Calculated properties

When the ligand transfer Cl* + HI → I* + HCl, which hands I to a top Hf atom (originally bonded to 4 O and 3 Cl) on chlorine-terminated m-HfO₂(1̄11) with a Cl surface density of 9.2 nm⁻² (1.31 nm² supercell) is calculated with r2SCAN+rVV10 (remark: includes the strain of a crowded layer; the saddle may be that of another motion), the Bader atomic charge of the reacting hafnium atom in the transition-state structure is 2.55 e, the Bader atomic charge of the reacting chlorine atom in the transition-state structure is -0.29 e, the Bader atomic charge of the reacting hydrogen atom in the transition-state structure is 0.32 e and the Bader atomic charge of the reacting iodine atom in the transition-state structure is -0.53 e.